Calculated properties

bare TiN(100) versus amorphous Si3N4 with 4.3 NH2 and 4.3 NH per nm², initial uptake of tris(cyclopentadienyl)lanthanum with no inhibitor, precursor at 10 Pa | transition-state theory on r2SCAN+rVV10 (no better than guessing on published processes) (remark: this method missed its lab check on sticking probabilities; first steps on ideal surfaces, not a film's selectivity; one patch of a glass that a learned potential made; the limits are for a further step that takes 1 s or no time; the slab has a lower form; this approach missed its lab check on selectivity; uptake on TiN(100) may be too high) | lower limit of log10(uptake rate on TiN(100) / uptake rate on Si3N4) at 150 °C -2.3 | lower limit of log10(uptake rate on TiN(100) / uptake rate on Si3N4) at 250 °C -2.4 | lower limit of log10(uptake rate on TiN(100) / uptake rate on Si3N4) at 350 °C -2.1 | upper estimate of the log10 relative uptake rate, TiN (100) versus Si3N4, at 150 °C 0.0 | upper estimate of the log10 relative uptake rate, TiN (100) versus Si3N4, at 250 °C 0.4 | upper estimate of the log10 relative uptake rate, TiN (100) versus Si3N4, at 350 °C 1.1